Calculated properties

With HSE06, we obtain for intermetallic AlScGa (P6₃/mmc) a volume of 18.1 Å³/atom.